First-principles data

According to r²SCAN, Ti2Ta2Nb3 in C2/m has an ε′(633 nm) of -6.9 and an ε″(633 nm) of 13.